Simulation summary

Formula, Space group, Method, Energy of formation [eV per atom]
Sn4Pt4Co3, P3m1, DFT (PBEsol), -0.18
Zn3CdSSe3, R3m, SevenNet-l3i5 (machine-learned potential), -0.70